OH-terminated α-Al$_2$O$_3$(0001) with terminal and bridging OH densities of 5.1 and 5.1 nm⁻², respectively, B atom (in BCl2; bonded to 2 Cl, and to 2 O of the surface) of reacted BCl3 (split into BCl2 (on O) and Cl (on Al)), surface coverage 0.73 nm⁻² by r²SCAN+rVV10 (remark: other products may be lower) => minimum B–Cl bond length 1.81 Å, longest B–Cl bond length 1.85 Å, adsorbate–substrate bond distance d(B–O) 1.50 Å, height relative to the topmost heavy atom of the surface before adsorption 0.9 Å